First-principles data

We ran DFT-r2SCAN on an O atom (bonded to 4 In; to 3 In without the defect; 2.57 Å from the defect) at interstitial H (charge -1; as H on metal; nearest metals In at 1.9 Å, In at 2.3 Å, In at 2.9 Å, Ga at 3.1 Å and Ga at 3.4 Å) in amorphous In-Ga-Zn oxide (In:Ga:Zn = 10:1:1) (remark: not checked against measurements; a learned potential made the glass; usually not the lowest form at this charge; without the cell's charged background, about 0.2 eV higher per unit of positive charge; with the core hole its sign may differ) and found that its O 1s BE shift (initial state only) vs. mean O BE of the defect-free film is -0.22 eV and its O 1s binding energy shift without final-state effects, relative to the same atom in the absence of the defect is -0.02 eV.